Relaxed structures from a DFT study of the aqueous equilibrium [Ge(H2O)4]²⁺ + C4H4O6²⁻ ⇌ [Ge(C4H4O6)(H2O)] + 3 H2O; ligand, in any protonation state: L-tartrate

They can include metastable forms and fragments. Learned potentials proposed many of the starting structures.

A dissolved species (4 C, 1 Ge, 6 H and 7 O atoms, singlet), relaxed in B3LYP-D4 in a continuum of water:
18
pbc="F F F"
Ge 0.409 -1.603 2.216
O 1.566 -2.016 0.679
C 1.797 -1.011 -0.123
O 2.476 -1.088 -1.141
C 1.136 0.308 0.323
O 0.513 0.149 1.571
C 0.139 0.782 -0.751
O -0.894 -0.177 -0.952
C -0.472 2.12 -0.325
O -1.79 2.134 -0.193
O 0.201 3.111 -0.119
H 1.936 1.065 0.384
H 0.689 0.959 -1.687
O -1.23 -2.087 0.908
H -0.979 -0.393 -1.894
H -2.137 1.241 -0.41
H -1.264 -1.426 0.165
H -2.098 -2.068 1.348

A dissolved species (4 C, 1 Ge, 8 H and 8 O atoms, singlet), relaxed in B3LYP-D4 in a continuum of water:
21
pbc="F F F"
Ge -1.298 -0.26 1.874
O -0.068 1.257 1.578
C 0.299 1.73 0.426
O 1.113 2.64 0.293
C -0.327 1.084 -0.822
O -1.428 0.253 -0.458
C 0.723 0.261 -1.584
O 1.414 -0.692 -0.812
C 0.069 -0.402 -2.807
O -0.589 0.207 -3.628
O 0.3 -1.701 -2.921
H -0.669 1.894 -1.479
H 1.46 0.974 -1.989
O -0.279 -0.1 3.978
O 0.053 -1.449 1.334
H -2.263 0.714 -0.64
H 0.868 -1.039 -0.048
H 0.866 -1.969 -2.16
H -0.647 -0.752 4.598
H 0.676 -0.286 3.95
H -0.273 -2.364 1.316

A dissolved species (4 C, 1 Ge, 6 H and 7 O atoms, singlet), relaxed in B3LYP-D4 in a continuum of water:
18
pbc="F F F"
Ge -0.216 -1.747 -2.173
O 0.146 -2.651 -0.463
C -0.228 -1.992 0.602
O -0.09 -2.404 1.747
C -0.872 -0.625 0.292
O -1.054 -0.473 -1.092
C 0.001 0.501 0.881
O 1.331 0.34 0.435
C -0.559 1.861 0.467
O -1.778 2.066 0.956
O 0.043 2.66 -0.219
H -1.843 -0.599 0.812
H -0.053 0.436 1.981
O 1.711 -0.822 -1.935
H 1.709 -0.26 -1.11
H 1.911 1.012 0.828
H 1.954 -0.241 -2.677
H -2.112 2.939 0.669

A dissolved species (4 C, 1 Ge, 6 H and 7 O atoms, singlet), relaxed in B3LYP-D4 in a continuum of water:
18
pbc="F F F"
Ge -1.94 1.263 -1.348
O -0.562 2.444 -0.608
C 0.617 1.909 -0.423
O 1.579 2.513 0.032
C 0.7 0.427 -0.831
O -0.507 0.031 -1.452
C 1.008 -0.442 0.399
O 0.029 -0.175 1.403
C 0.983 -1.949 0.074
O -0.001 -2.367 -0.705
O 1.788 -2.725 0.555
H 1.54 0.32 -1.538
H 2.012 -0.195 0.769
O -2.374 0.706 0.669
H -1.579 0.273 1.087
H 0.299 -0.553 2.255
H -0.473 -1.567 -1.09
H -3.119 0.086 0.754

A dissolved species with 12 outer waters (4 C, 1 Ge, 30 H and 19 O atoms, singlet), relaxed in B3LYP-D4 in a continuum of water:
54
pbc="F F F"
Ge 1.831 -1.512 2.392
O 3.046 -2.237 1.008
C 3.509 -1.365 0.161
O 4.233 -1.655 -0.791
C 3.03 0.077 0.409
O 2.305 0.14 1.612
C 2.168 0.494 -0.803
O 1.126 -0.423 -1.012
C 1.619 1.906 -0.6
O 0.323 2.078 -0.726
O 2.356 2.849 -0.348
H 3.915 0.732 0.454
H 2.827 0.545 -1.685
O 0.273 -1.789 1.04
H 1.149 -0.819 -1.937
H -0.24 1.255 -0.895
H 0.525 -1.304 0.193
H -0.584 -1.328 1.341
O 1.163 4.617 1.532
H 0.207 4.569 1.343
H 1.577 4.159 0.77
O -3.52 2.482 -0.937
H -3.652 3.048 -1.713
H -2.916 2.995 -0.347
O -1.688 0.442 -1.023
H -1.765 -0.314 -1.65
H -2.421 1.081 -1.188
O -1.579 3.661 0.701
H -0.894 3.25 0.141
H -1.607 3.068 1.496
O -1.602 -1.888 -2.531
H -1.546 -2.575 -1.819
H -2.335 -2.161 -3.103
O 1.269 2.247 3.077
H 1.682 1.579 2.485
H 1.305 3.095 2.581
O 1.048 -1.59 -3.332
H 1.61 -2.372 -3.117
H 0.112 -1.862 -3.205
O 2.912 -3.486 -2.546
H 2.566 -4.225 -2.023
H 3.431 -2.952 -1.908
O -1.898 -0.468 1.519
H -2.697 -1.038 1.631
H -1.926 -0.13 0.587
O -1.476 1.949 2.846
H -1.65 1.067 2.447
H -0.497 1.985 2.977
O -1.231 -3.689 -0.501
H -2.041 -3.879 -0.004
H -0.677 -3.169 0.117
O -4.092 -2.092 1.865
H -3.85 -3.032 1.88
H -4.732 -2.018 1.14

A dissolved species with 12 outer waters (4 C, 1 Ge, 32 H and 20 O atoms, singlet), relaxed in B3LYP-D4 in a continuum of water:
57
pbc="F F F"
Ge 0.229 -0.309 2.061
O 1.46 0.075 0.559
C 1.28 1.218 -0.032
O 1.949 1.598 -0.992
C 0.141 2.065 0.555
O -0.484 1.385 1.615
C -0.87 2.405 -0.554
O -1.425 1.243 -1.129
C -1.989 3.277 0.026
O -3.205 2.765 -0.098
O -1.796 4.353 0.557
H 0.592 3.01 0.905
H -0.355 3.014 -1.315
O -1.106 -1.156 0.11
H -1.316 1.263 -2.136
H -3.106 1.902 -0.565
H -1.317 -0.324 -0.38
H -1.964 -1.528 0.428
O 1.82 0.796 3.253
H 2.561 0.185 3.484
H 1.417 1.097 4.113
O -1.149 1.331 -3.7
H -2.029 1.195 -4.12
H -0.571 0.593 -4.03
O 0.507 -0.655 -4.554
H 0.087 -1.525 -4.363
H 1.245 -0.614 -3.898
O 3.901 -0.959 3.679
H 4.727 -0.566 4.004
H 3.716 -1.693 4.287
O 2.413 -0.765 -2.54
H 1.848 -1.406 -2.045
H 2.367 0.06 -2.014
O 3.715 -1.545 0.928
H 3.85 -1.379 1.886
H 3.004 -0.92 0.676
O -0.449 -3.163 -3.742
H -0.055 -3.068 -2.839
H -1.404 -3.231 -3.592
O 0.715 -2.606 -1.336
H 1.251 -3.129 -0.691
H 0.049 -2.116 -0.797
O 2.36 -3.868 0.472
H 2.885 -3.06 0.708
H 1.888 -4.108 1.284
O -3.421 -2.247 1.092
H -3.896 -1.622 1.662
H -4.068 -2.493 0.411
O 0.528 1.744 5.428
H -0.209 2.154 4.906
H 0.111 1.041 5.95
O -1.274 2.87 3.732
H -2.22 2.714 3.868
H -1.039 2.348 2.922
O -3.68 1.028 -4.828
H -3.859 0.116 -5.106
H -4.36 1.214 -4.162
